Formula; Symmetry; System; lab value; Theory; Result
L21 Co2MnGe; -; -; ordered moment 3.61 μB (for Mn, spin moment, neutron scattering); GGA-PBEsol; "near-Fermi-level density of states (DOS, window half-width ≈ 0.4 eV) 0.402 states/eV per atom; maximum atom-resolved spin moment 2.982 μ_B"
GaIn6Ca; P4/mmm, tetragonal; neutral B_i center, supercell of 32 atoms; -; HSE06 hybrid DFT; near-Fermi-level density of states (DOS, window half-width ≈ 0.4 eV) 0.386 states/eV per atom
PdMoTiHf (110); P4mm, tetragonal; thickness t = 9.1 Å; -; GGA-PBEsol; surface formation energy 2.24 J/m2
Al7Co2Cu2; C2/m, monoclinic; -; -; r2SCAN meta-GGA; enthalpy of formation -0.27 eV/atom